| Formula | Space group | Case | Functional | Phonon contribution to the resistivity at 77 K from Ziman's formula with the r2SCAN functional and any spin-orbit coupling (SOC) correction [μΩ-cm] |
|---|---|---|---|---|
| Heusler LiNi2Sn | - | spin-orbit: if heavy | the Boltzmann equation for a metal (r2SCAN, scaled by Ziman's formula, with PBEsol's spin-orbit correction) | 1.88 |
| Ta3As2Se | P-62m | spin-orbit: if heavy | the Boltzmann equation for a metal (r2SCAN, scaled by Ziman's formula, with PBEsol's spin-orbit correction) | 3.17 |
| ZrPd2Pt | Cmcm | spin-orbit: if heavy | the Boltzmann equation for a metal (r2SCAN, scaled by Ziman's formula, with PBEsol's spin-orbit correction) | 2.87 |